First-principles data

formula  symmetry  functional  modulus of rigidity [GPa]  elastic modulus [GPa]  Poisson ratio (ν)  density [g/cc]  B [GPa]  elastic anisotropy index Aᵁ  measured
BaCo2P2O8  R-3  r2SCAN+U  47.9  120  0.25  4.66  68.0  0.96  -
Ti2GeSi3  C2221  r2SCAN  114  269  0.18  4.84  139  0.36  -
Zn2Rh7Y3  R-3m  r2SCAN  58.1  156  0.34  9.10  163  0.56  -
Zn2AgNi  P4/mmm  r2SCAN  39.7  108  0.36  9.09  127  3.4  -
Au4MnMg  P4/mmm  r2SCAN  26.6  74.3  0.40  14  116  11  -
PtAsTe4  C2/m  r2SCAN+rVV10  20.6  55.1  0.34  8.25  52.3  3.4  -
Al2CaSiO6  P1  r2SCAN  84.4  212  0.26  3.44  142  0.37  Al2CaSiO6 (CaTs pyroxene, monoclinic, C2/c): density = 3.43 g/cm³
Sr2YWO6  C2/m  r2SCAN+U  61.4  162  0.32  6.44  148  0.78  -
C2H6ClCuSe  P21/c  r2SCAN+rVV10  7.3  19.0  0.29  2.71  14.8  1.3  -
C13H32Br2N2O2  P1  r2SCAN+rVV10  5.1  13.3  0.31  1.54  11.3  0.85  -
Ba3Se2S  P-3m1  r2SCAN+rVV10  24.5  61.6  0.26  4.77  42.5  1.1  -
Sn3Ca2O8  P63mc  r2SCAN  38.2  103  0.35  5.08  108  0.90  -
Ni7Ca3C2  R-3m  r2SCAN  52.4  137  0.30  5.89  117  0.43  -
Pt5WV4  P4/mmm  r2SCAN  137  340  0.24  15.6  221  1.1  -
Sc2MoMn3  C2/m  r2SCAN  47.4  118  0.24  5.73  76.2  0.16  -
Ga3Zr4Ge  Pmm2  r2SCAN  80.2  199  0.24  7.04  126  0.76  -